Crystal & Space group & System & Method & Remark & Result \\
\hline
GaAs (gallium arsenide) & - & B interstitial migration, path: the lowest for long-range travel, charge -1 & r2SCAN & - & migration barrier 0.92 eV \\
HfSi2 & Cmcm & Hf-Si divacancy & r2SCAN & this method missed its lab check on diffusion in compounds; a lower path may exist & migration barrier (along a) 2.42 eV; activation energy of diffusion, formation plus migration (along a, stoichiometric crystal at 300 °C) 4.04 eV; migration barrier (along c) 2.26 eV; activation energy of diffusion, formation plus migration (along c, stoichiometric crystal at 300 °C) 3.88 eV \\
tetragonal Ta$_2$Si (ditantalum silicide) & I4/mcm & $\mathrm{V_{Si}}$ & PBEsol & the same calculation in r2SCAN missed its lab check on diffusion in compounds; a lower path may exist & migration barrier (in the basal plane) 6.76 eV; activation energy of diffusion, formation plus migration (in the basal plane, stoichiometric crystal at 300 °C) 9.26 eV \\
diffusion of the Al self-interstitial along the Σ11 (113)[1-10] symmetric tilt grain boundary in L12 Al3Sc & - & - & RPBE & not checked against measurements & migration barrier (along [1-10]) 0.74 eV; migration barrier (along [33-2]) 0.78 eV; migration barrier in the easiest direction minus the bulk's 0.68 eV; migration barrier in the easiest direction minus the bulk's, plus the segregation energy -0.79 eV \\
NiAl & Pm-3m & Ru migration by the vacancy mechanism, on Ni's site, paired with a vacancy of Ni & r2SCAN & not checked against measurements; activation energies built on it missed their lab check & migration barrier (in all three dimensions) 3.59 eV; top of the highest hop in which the guest moves (above the lowest guest-vacancy pair) 3.59 eV \\
tetragonal Ti$_2$CN & I4$_1$/amd & vacancy-mediated Al diffusion, atomically ordered alloy, impurity substituting for titanium and paired with a vacant titanium site & HSE06 on r2SCAN geometries & not checked against measurements; a hybrid on so coarse a k-mesh is unreliable in a metal; activation energies built on it missed their lab check & migration barrier (in all three dimensions) 4.20 eV \\
MgO (magnesium oxide) & - & Ag interstitial migration, path: the lowest for long-range travel, charge +1 & r2SCAN & not checked against measurements & migration barrier 0.09 eV \\
monoclinic ZrO2 & P21/c & Hf migration by the interstitial mechanism, path: the lowest for long-range travel along one line, charge +4 & r2SCAN & not checked against measurements & migration barrier 2.13 eV \\
the Al adatom on Al/Zr-terminated L12 Al3Zr(111) & - & ideal cut & PBEsol & the same calculation in r2SCAN missed its lab check on pure metals' adatoms & migration barrier 0.32 eV; activation energy of diffusion, formation plus migration (stoichiometric crystal at 300 °C) 1.31 eV \\
rutile tin dioxide & - & F interstitial migration, path: the lowest for long-range travel along one line, charge -1 & r2SCAN & not checked against measurements & migration barrier 0.10 eV; migration volume (positive if pressure raises the barrier) 0.6 Å³; slope of the migration barrier with tensile biaxial strain in the (001) plane -6 meV/%; slope of the migration barrier with tensile strain under uniaxial stress along [100] (minimum over orientations) -44 meV/%; slope of the migration barrier with tensile strain under uniaxial stress along [100] (maximum over orientations) 41 meV/% \\
WSi2 & I4/mmm & Al migration by the interstitial mechanism & optB86b-vdW on r2SCAN geometries & not checked against measurements & migration barrier (within the (001) plane) 0.86 eV; upper bound on the migration barrier (in all three dimensions) 3.36 eV \\
tetragonal Al$_3$Hf & I4/mmm & Al on Hf's site paired with one Hf vacancy, tetragonal D0_22-ordered, space group I4/mmm (No. 139) & RPBE & the same calculation in r2SCAN missed its lab check on diffusion in compounds; its lowest form is 2 × Hf vacancy plus Al interstitial & migration barrier (in the basal plane) 2.80 eV; activation energy of diffusion, formation plus migration (in the basal plane, stoichiometric crystal at 300 °C) 6.25 eV; migration barrier counted from the lowest metastable state on its path (in the basal plane) 2.49 eV; migration barrier (along c) 4.31 eV; activation energy of diffusion, formation plus migration (along c, stoichiometric crystal at 300 °C) 7.76 eV; migration barrier counted from the lowest metastable state on its path (along c) 4.00 eV \\